Calculated properties

| compound | symmetry | system | functional | remark | result |
|---|---|---|---|---|---|
| monoclinic HfO₂ | P2₁/c | Rh incorporated on the Hf sublattice, charge -2, spin 1/2, about C1 symmetry, nucleus: O with 3 Hf at 2.08 to 2.14 Å, 2.54 Å from the atom with the most spin | r2SCAN on HSE06 geometries | in a test radical the isotropic part was over 25% off the all-electron value | ¹⁷O isotropic hyperfine coupling constant -40.7 MHz; ¹⁷O dipolar hyperfine coupling T (A∥ = a_iso + 2T) -5.04 MHz |
| monoclinic ZrO2 | P21/c | C on O's site next to Ga on Zr's site, charge 0, spin 1/2, on the O site with 3 Zr at a mean 2.09 Å, about C1 symmetry, nucleus: O with 3 Zr at 2.10 to 2.19 Å, 2.77 Å from the atom with the most spin | r2SCAN on HSE06 geometries | this charge is never the stable one; in a test radical the isotropic part was over 25% off the all-electron value | ¹⁷O isotropic hyperfine coupling constant -14.7 MHz; ¹⁷O dipolar hyperfine coupling T (A∥ = a_iso + 2T) -5.97 MHz |
| MgO | Fm-3m | defect pair of B incorporated on the Mg sublattice and Ti incorporated on the Mg sublattice, charge 0, spin 3/2, about C1 symmetry, nucleus: O with 5 Mg at 1.96 to 2.05 Å, 4.81 Å from the atom with the most spin | DD-PBE0 on HSE06 geometries | a state with opposed spins is lower; the ground state is unsure | ¹⁷O isotropic hyperfine coupling constant -14.6 MHz; ¹⁷O dipolar hyperfine coupling T (A∥ = a_iso + 2T) -1.70 MHz; C_Q(¹⁷O) 1.64 MHz; atomic spin population (Voronoi partitioning) 0.043 electrons |
| monoclinic Ga₂O₃ | - | defect pair of Cl incorporated on the O sublattice and Fe incorporated on the Ga sublattice, charge +1, spin 5/2, on the O site with 3 Ga at a mean 1.91 Å and the Ga site with 6 O at a mean 2.00 Å, about C1 symmetry, nucleus: O with 2 Ga at 1.84 to 1.95 Å and 1 Fe at 1.95 Å, 1.95 Å from the atom with the most spin | DFT-HSE06 | - | ¹⁷O isotropic hyperfine coupling constant -14.7 MHz; ¹⁷O dipolar hyperfine coupling T (A∥ = a_iso + 2T) -2.75 MHz; C_Q(¹⁷O) 4.50 MHz; asymmetry parameter η 0.78; atomic spin population (Voronoi partitioning) 0.147 electrons; s-projected spin magnetization within the atom's PAW sphere 0.009 electrons |
| HfSiO₄ | I4₁/amd | defect pair of F incorporated on the O sublattice and a Hf vacancy, charge 0, spin 1/2, about C1 symmetry, nucleus: O with 1 Si at 1.63 Å and 2 Hf at 2.11 to 2.28 Å, 2.82 Å from the atom with the most spin | PBEsol on HSE06 geometries | this charge is never the stable one | ¹⁷O isotropic hyperfine coupling constant -2.89 MHz; ¹⁷O dipolar hyperfine coupling T (A∥ = a_iso + 2T) -5.04 MHz; C_Q(¹⁷O) 2.60 MHz; atomic spin population (Voronoi partitioning) 0.030 electrons |
| HfZrO₄ | Pc | defect pair of Ga incorporated on the Hf sublattice and N incorporated on the O sublattice, polar orthorhombic phase, Hf and Zr in alternate (001) planes, charge +3, spin 1/2, on the O site with 1 Hf and 2 Zr at a mean 2.11 Å, about C1 symmetry, nucleus: O with 1 N at 1.30 Å, 1 Zr at 2.20 Å and 1 Hf at 2.42 Å, 1.3 Å from the atom with the most spin | DFT-HSE06 | - | ¹⁷O isotropic hyperfine coupling constant -29.3 MHz; ¹⁷O dipolar hyperfine coupling T (A∥ = a_iso + 2T) -46.8 MHz; C_Q(¹⁷O) -11.4 MHz; asymmetry parameter η 0.50; atomic spin population (Voronoi partitioning) 0.258 electrons; s-projected spin magnetization within the atom's PAW sphere 0.005 electrons |
| alpha-Al₂O₃ | R-3c | Tc incorporated on the Al sublattice, charge 0, spin 1, about C1 symmetry, nucleus: O with 3 Al at 1.82 to 1.96 Å and 1 Tc at 2.04 Å, 2.04 Å from the atom with the most spin | DD-PBE0 on HSE06 geometries | - | ¹⁷O isotropic hyperfine coupling constant -1.62 MHz; ¹⁷O dipolar hyperfine coupling T (A∥ = a_iso + 2T) -3.28 MHz; C_Q(¹⁷O) 2.57 MHz; atomic spin population (Voronoi partitioning) 0.042 electrons |
| low quartz (SiO₂) | - | defect pair of P incorporated on the Si sublattice and Zr incorporated on the Si sublattice, charge 0, spin 1/2, about C1 symmetry, nucleus: O with 1 Si at 1.63 Å and 1 P at 1.64 Å, 1.64 Å from the atom with the most spin | PBEsol on HSE06 geometries | this charge is never the stable one | ¹⁷O isotropic hyperfine coupling constant -157 MHz; ¹⁷O dipolar hyperfine coupling T (A∥ = a_iso + 2T) -21.3 MHz; C_Q(¹⁷O) -6.04 MHz; atomic spin population (Voronoi partitioning) 0.143 electrons |